Within HSEsol, the complex formed by magnesium at the aluminum position and germanium at the aluminum position in α-Al2O3 (space group R-3c) (lowest-energy structure taken separately for each charge) (remark: the supercell may bias an open shell's anisotropy; not checked against measurements) is found to have a rate of change of the formation energy with equibiaxial tensile strain in (001), charge +1, Fermi level at the top of the valence band of -73 meV/%, a dE_f/dε for uniaxial stress ∥ [100] (ε > 0 in tension, q = +1, E_F = E_VBM, min. over orientations) of -44 meV/% and a strain coefficient of the formation energy (tension positive) for uniaxial loading along [100] with free lateral relaxation, most positive over orientations, charge +1, Fermi level at E_V of 0 meV/%.
A B atom (in BCl2; bonded to 2 Cl, and to O of the surface) of reacted BCl3 (split into BCl2 (on O) and Cl (on Zn)) on fluorinated wurtzite ZnO(10-10) with 11.9 F per nm² (at a coverage of 0.75/nm²) was studied in PBEsol ΔSCF on r²SCAN+rVV10 geometries (remark: not checked against measurements; the surface is metastable, as it has a lower form; other products may be lower), where its boron 1s core-electron binding energy shift (ΔCEBE) from B bonded to 3 Cl in gaseous BCl3 equals -0.65 eV.
A C atom (in C5H7O2; bonded to O and 2 C; one of 2 alike) of reacted acetylacetone (enol) (split into C5H7O2 (on La) and H (on O)) on hydroxylated hexagonal La2O3(0001), with 10.0 OH per nm² (coverage 0.83 per nm²) was studied in HSE06 ΔSCF on r²SCAN+rVV10 geometries (remark: its lab check passed, but had no case like this; one of several forms of this termination; the surface is metastable, as it has a lower form; other products may be lower; a little less sure, as it converged slowly), where its C 1s binding energy (referenced to the vacuum level of the adsorbate-free surface, calibrated to one measured line) equals 291.13 eV.
Within DD-PBE0 on HSE06 geometries, the complex formed by zirconium at the aluminum position and hafnium at the aluminum position in AlN (charge -1, spin 1/2, about Cs symmetry, nucleus: Al with 4 N at 1.88 to 1.90 Å, 5.41 Å from the atom with the most spin, mean of 2 alike) (remark: the isotropic part lacks core polarization) is found to have a ²⁷Al isotropic hyperfine coupling constant of 8.01 MHz and a ²⁷Al dipolar hyperfine coupling b (A_∥ = a_iso + 2b) of 0.49 MHz.
The reaction O-InMe2* + H2Se → O-InMe(SeH)* + CH4 (co-reactant's ligand exchange; following O-H* + InMe3 → O-InMe2* + CH4; the grafted In is bonded to one O and one OH of the surface) on α-cristobalite SiO2(101) with a single-silanol density of 4.9 nm⁻² (simulation box cross-sectional area: 1.63 nm2) was studied in r²SCAN+rVV10, where its length of the newly formed In–Se bond in the product equals 2.57 angstrom and its length of the newly formed H–O bond in the product equals 0.97 angstrom.
the surface reaction Al(CH3)_ad → Al_ad + CH3_ad on Pt(111) was studied in r²SCAN+rVV10//rev-vdW-DF2 (remark: the same calculation in rev-vdW-DF2 missed its lab check; a much lower path may exist), where its activation energy from the adsorbed reactant equals 1.14 eV.
The reaction Al* + 3 F* + 3 SiBr4(g) → Al vacancy + AlBr3(g) + 3 SiFBr3(g) at a top Al atom (originally bonded to 6 F) on α-AlF3(01-12) at its sixfold site (1.92 nm² cell) was studied in rev-vdW-DF2//r²SCAN+rVV10 (remark: r2SCAN+rVV10 missed its lab check on which materials etch), where its overall reaction energy, normalised to the number of atoms removed equals 4.10 eV.
The complex formed by vanadium at the silicon position and arsenic at the silicon position in 4H-SiC (space group P6_3mc) (4H polytype, charge 0, spin 1, on the hexagonal site of Si and the quasi-cubic site of Si, about Cs symmetry, nucleus: Si with 4 C at 1.85 to 1.91 Å, 3.01 Å from the atom with the most spin) was studied in PBEsol on HSE06 geometries, where its Voronoi atomic spin population ρ equals 0.013 electrons.
Within r²SCAN+rVV10 on rescaled r²SCAN geometries, interstitial phosphorus in Ti (space group P6_3/mmc) (energetically preferred site, P with 6 neighboring Ti, referenced to P2 gas) (remark: not checked against measurements) is found to have a solution energy without ZPE correction of -2.26 eV and an energy of solution corrected for zero-point vibrations using r2SCAN frequencies of -2.21 eV.
Within r²SCAN, an O atom (bonded to 4 In; 3.99 Å from the defect) at interstitial H (charge -1; as a hydroxyl; nearest metals In at 2.6 Å, In at 2.7 Å, In at 2.8 Å, In at 2.8 Å and In at 2.9 Å) in amorphous In2O3 (a-In2O3) (remark: not checked against measurements; a learned potential made the glass; metals trap two of the electrons, and in HSE06 such forms are almost never as stable as charge +1; includes a lasting rearrangement of the glass; without the cell's charged background, about 0.2 eV higher per unit of positive charge; with the core hole its sign may differ) is found to have an initial-state chemical shift of the O 1s binding energy from its mean in the defect-free film of 0.42 eV and an O 1s binding energy shift in the initial-state approximation, relative to the same atom without the defect of -0.01 eV.
One I atom captured by the Si monovacancy in TiSi2 (space group Fddd) (I adjacent to 5 Ti and 9 Si, including the cost of creating the Si vacancy, relative to gas-phase I2 and pure silicon) was studied in r²SCAN (remark: not checked against measurements), where its solution energy without ZPE correction equals 2.63 eV and its solution energy E_sol including zero-point energy equals 2.66 eV.
Within r²SCAN with half a core hole, an O atom (neighbours Ga at 1.86 Å (which has 4 O), Ga at 2.08 Å (4 O), In at 2.13 Å (5 O), In at 2.47 Å (6 O); 2.46 Å from the defect) at an O vacancy (charge 0; the missing O was bonded to 1 In and 2 Ga; nearest metals In at 1.8 Å, Ga at 1.8 Å, Ga at 2.7 Å, Ga at 3.0 Å and In at 3.6 Å) in amorphous indium-gallium oxide (2:1 In:Ga) (spectrum broadened by 1 eV, photon energies calibrated using the experimental ZnO peak) (remark: such values missed their lab check; a learned potential made the glass; the structure isn't a minimum in HSE06; it may ionize in a larger cell) is found to have an oxygen K-edge photoabsorption onset (defined by σ reaching 0.25 Mb) of 531.61 eV, a normalized first moment of the O K-edge XAS spectrum over 528–548 eV of 538.63 eV, an O K-edge XAS peak position (1st of 4 peaks) of 533.4 eV, a hν at the 2nd of 4 O K-edge absorption maxima of 535.6 eV, an O K-edge absorption peak energy (3rd of 4 peaks) of 538.2 eV and an energy position of peak 4 of 4 in the O K-edge X-ray absorption near-edge structure of 540.4 eV.
Pd migration by the interstitial mechanism in Cu2O (space group Pn-3m) (path: the lowest for long-range travel, charge 0) was studied in r²SCAN (remark: a rival form or path lies close; not checked against measurements), where its migration energy E_m at ΔV/V_0 = -1.5% (hydrostatic) equals 0.322 eV, its migration energy E_m at ΔV/V_0 = +1.5% (hydrostatic) equals 0.343 eV, its lowest migration barrier over all orientations under -2% biaxial strain in the (001) plane equals 0.257 eV, its lowest migration barrier over all orientations under +2% biaxial strain in the (001) plane equals 0.209 eV, its migration energy at -1% strain under uniaxial stress along [110], most favorable orientation equals 0.313 eV and its migration energy at +1% strain under uniaxial stress along [110], most favorable orientation equals 0.291 eV.
Within PBEsol on HSE06 geometries, the complex formed by lanthanum at the zirconium position and lanthanum at the zirconium position in baddeleyite (ZrO2) (charge -1, spin 1/2, about C1 symmetry, nucleus: Zr with 7 O at 2.07 to 2.20 Å, 2.18 Å from the atom with the most spin) (remark: this charge is never the stable one; the isotropic part is numerically unsure by about 3 MHz; the isotropic part lacks core polarization) is found to have a ⁹¹Zr isotropic hyperfine coupling constant of 9.17 MHz.
An O atom (neighbours In at 2.07 Å (which has 6 O), In at 2.09 Å (5 O), In at 2.11 Å (6 O)) in amorphous indium-zinc oxide (2:1 In:Zn) (quenched sample no. 2, free of defects, convolved with a 1 eV broadening function, energies calibrated on the observed peak of ZnO) was studied in LAK with a full core hole on r²SCAN geometries (remark: not checked against measurements; a learned potential made the glass), where its absolute height of the 1st of 4 peaks in the oxygen K-edge absorption spectrum equals 0.81 Mb, its O K-edge XAS intensity at the top of peak 2 of 4 (as a cross section) equals 0.71 Mb, its O K-edge XANES peak cross-section (peak 3 of 4) equals 0.69 Mb and its O K-edge XAS intensity at the top of peak 4 of 4 (as a cross section) equals 0.68 Mb.
An ordered monolayer of the thiol C18H38S (R-SH → RS* + ½ H2, R = octadecyl) on adsorbate-free TiC(100) (3.57 molecules/nm², 1 per cell) was studied in rev-vdW-DF2 (remark: not checked against measurements), where its SAM formation energy per molecule vs the unfunctionalized surface and gas-phase precursor (negative if exothermic) equals -2.41 eV, its SAM formation energy per area vs the unfunctionalized surface and gas-phase precursor (favorable when negative) equals -8.6 eV/nm² and its WF of the uncoated surface equals 4.75 eV.
A free-standing 0.42 nm thick (110) film of Al3Zr (space group I4/mmm) (D023 structure, 3 atomic layers, both faces Al-terminated, 300 K, current along [1-10]) was studied in PBEsol + non-self-consistent spin-orbit coupling on rescaled r²SCAN geometries (remark: not checked against measurements; partly reconstructed from the ideal cut; very sensitive to the Fermi level), where its G_ball/W (ΔE_F = -0.2 eV) equals 4.03 G₀/nm, its G_ball/W (ΔE_F = -0.1 eV) equals 3.46 G₀/nm, its G_ball/W (ΔE_F = +0.1 eV) equals 2.62 G₀/nm and its G_ball/W (ΔE_F = +0.2 eV) equals 2.81 G₀/nm.
Within HSE06, the complex formed by silicon at the hafnium position and nitrogen at the oxygen position in ordered Hf0.5Zr0.5O2 (space group Pc) (polar orthorhombic phase, Hf and Zr in alternate (001) planes, charge 0, spin 1/2, on the O site with 2 Hf and 1 Zr at a mean 2.11 Å, about C1 symmetry, nucleus: O with 2 Zr at 2.11 to 2.34 Å and 2 Hf at 2.15 to 2.22 Å, 2.9 Å from the atom with the most spin) (remark: this charge is never the stable one) is found to have a smallest-magnitude principal value of the ¹⁷O hyperfine tensor of -3.62 MHz, a ¹⁷O A-tensor eigenvalue of intermediate magnitude of -3.67 MHz, a largest-magnitude principal value of the ¹⁷O hyperfine tensor of -12.3 MHz and a core correction A_1c to the ¹⁷O Fermi-contact hyperfine coupling of 2.08 MHz.
Within rev-vdW-DF2, Hf(NH3)F2* → HfF2* + NH3* on Hf/N-terminated HfN(100) (remark: this method missed its lab check) is found to have an activation energy from the adsorbed reactant of 0.92 eV.
interstitial H in amorphous In-Ge-O with an In/Ge atomic ratio of 5/1 (averaged over sites) was studied in HISS (remark: a learned potential made the glass; not checked against measurements; leaves out levels buried in the valence band, so may be too shallow; some of its traps are shallow in r2SCAN, and may ionise in a larger cell), where its ε_KS − ε_CBM for the occupied defect state, charge -1, hydroxyl with two trapped electrons beside it equals -1.57 eV.
Within r²SCAN-D4/SMD//B3LYP-D4, the oxidation of the Si-Si bond in the silicon cluster model SiH2(SiH3)-SiH3 by H2O2 in aqueous solution (1 M etchant, +4 explicit H2O, multi-step oxidation) (remark: this method missed its lab check) is found to have a largest free energy barrier at 25 °C measured from the reactants or any preceding minimum of 85.3 kJ/mol and a log10(k_Eyring/s⁻¹) per bond at 25 °C with 1 mol/L etchant of -2.1.
An O atom (bonded to 3 Ga and 1 Zn; 3.20 Å from the defect) at interstitial H (charge +1; as a hydroxyl; nearest metals Zn at 2.4 Å, In at 2.6 Å, Zn at 2.8 Å, Ga at 3.2 Å and Ga at 3.4 Å) in amorphous 3:2:1 indium-gallium-zinc oxide was studied in LAK on r²SCAN geometries (remark: such values missed their lab check; a learned potential made the glass), where its ¹⁷O quadrupolar coupling constant C_Q equals 4.06 MHz.
the gas-phase reaction ZrCl3(NHiPr) → ZrCl3(NH2) + propene was studied in ωB97M-V//PBE0-D3(BJ) (remark: not checked against measurements), where its reaction Gibbs free energy at 298 K and 1 bar equals 20 kJ/mol and its reaction Gibbs free energy at 500 K and 1 bar equals -21 kJ/mol.
Interstitial sulfur (S_i) diffusion in Ta (space group P4_2/mnm) (direction of maximum diffusivity [001], in S2 at 1 bar, extrapolated from infinite dilution, compound phases not considered) was studied in r²SCAN + harmonic transition-state theory (remark: not checked against measurements; beyond the dilute limit, so only a formal value), where its log₁₀ of the permeability Φ (atoms m⁻¹ s⁻¹) at 100 °C equals 18.7, its log₁₀ of the permeability Φ (atoms m⁻¹ s⁻¹) at 400 °C equals 17.8 and its log₁₀ of the permeability Φ (atoms m⁻¹ s⁻¹) at 800 °C equals 17.5.
Within PBEsol on rescaled r²SCAN geometries, a substrate-free layer, 1.78 nm thick, parallel to the (10-10) plane of Ta2N (space group P-3m1) (20-atomic-layer slab with two Ta-terminated surfaces, each cleaved 0.89 Å above the underlying Ta layer) (remark: functionals differ widely on its moments) is found to have an electronic density of states at the Fermi energy, N(E_F) of 0.573 states/(eV atom).
Within r²SCAN, the complex formed by zirconium at the hafnium position and fluorine at the oxygen position in HfO2 (space group Pca2_1) (lowest-energy structure taken separately for each charge) (remark: the supercell may bias an open shell's anisotropy; not checked against measurements) is found to have a lowest principal value of the force dipole tensor at defect charge q = 0 (positive when it dilates the crystal) of 1.4 eV, an intermediate eigenvalue of the elastic dipole tensor in charge state 0 (positive for lattice expansion) of 4.5 eV and a largest principal value of the elastic dipole tensor in charge state 0 (positive for lattice expansion) of 9.4 eV.
a shorted capacitor of wurtzite AlN (0001) between Ti-ended TiN(111) electrodes (8 cation planes thick, rock-salt TiN strained to fit the film, abrupt single-domain model, with 2/3 N added for each outermost cation at its top interface, polarized toward the top interface, at the interface that the polarization points toward) was studied in r²SCAN+rVV10 (remark: not checked against measurements), where its film–electrode spacing, measured from the outermost cations to the first electrode plane equals 2.88 angstrom, its out-of-plane buckling of the electrode's atomic layer adjacent to the film equals 0.00 angstrom, its electrode Bader charge (half nearest the interface) equals 10.56 e/nm², its average net charge on the film's outermost nitrogen atoms from Bader analysis equals -2.15 e and its maximum height of the film's N atoms above its outermost cation plane equals 1.84 angstrom.
an isolated Sn adatom at a close-packed step edge of Nb(110) was studied in GGA-PBEsol, where its energy change for attachment to the step from the lower terrace, relative to the terrace site equals -1.105 eV.
Within LAK on r²SCAN geometries, an H atom (of a hydroxyl; nearest O at 0.974 and 2.27 Å; its O has In at 2.14 Å (which has 6 O), In at 2.20 Å (5 O), In at 2.39 Å (6 O)) at an O vacancy holding two H (charge +2; as one H on metal and a hydroxyl; the missing O was bonded to 2 In and 1 Ga; nearest metals Ga at 1.8 Å, In at 2.0 Å, In at 2.3 Å, In at 3.2 Å and In at 3.5 Å) in amorphous In-Ga-Zn oxide (In:Ga:Zn = 10:1:1) (remark: such values missed their lab check, which had only other elements; a learned potential made the glass) is found to have a ²H quadrupolar coupling constant (C_Q) of 0.271 MHz and a η (EFG) of 0.04.
Within ωB97M-V/SMD//B3LYP-D4, Ti–O bond breaking mediated by two HF in the TiO2 model compound Ti(OH)3-OTi(OH)3 in water (via initial addition of the incoming ligand to the metal, 1 M etchant as a preformed complex, 3 added explicit waters) (remark: this method missed its lab check; the change with temperature is unreliable; the metal has fewer neighbors than in many solids, so may react far more easily than its film; the metal may hold too few waters; ωB97M-V's barriers on metals are below measured ones; forms with a further bridge, which can be much lower, were left out) is found to have a largest free energy barrier at 80 °C measured from the reactants or any preceding minimum of 47.9 kJ/mol and a log10 of the pseudo-first-order Eyring rate constant per bond in s⁻¹ at 80 °C and 1 mol/L preassociated etchant of 5.8.
Within LC-ωPBE-D3(BJ)/SMD//B3LYP-D4, the reaction of H3O⁺(aq) with the ZrO2 model cluster Zr(OH)3-OZr(OH)3 that hydrolyzes the Zr–O bond (1 further explicit water, etchant at 1 mol/L, hydrolysis) (remark: this method missed its lab check; the change with temperature is unreliable; a structure keeps a stray imaginary mode; the metal has fewer neighbors than in many solids, so may react far more easily than its film; the metal may hold too few waters; with so few waters the barrier may be far off; ωB97M-V's barriers on metals are below measured ones; forms with a further bridge, which can be much lower, were left out) is found to have a log10(k_Eyring/s⁻¹) per bond at 80 °C with 1 mol/L etchant of 5.2 and a log10(k_Eyring/s⁻¹) per bond at 160 °C with 1 mol/L etchant of 6.5.
the aqueous equilibrium [Ir(H2O)6]³⁺ + C3H3N2⁻ ⇌ [Ir(C3H4N2)(OH)(H2O)4]²⁺ + H2O (ligand, in any protonation state: imidazole) was studied in r²SCAN-D4/SMD//B3LYP-D4 with no outer waters (remark: the same calculation in ωB97M-V/SMD missed its lab check; the method's mean absolute error on like measurements is 10.1 log units), where its base-10 logarithm of the binding constant K at 25 °C equals 36.9.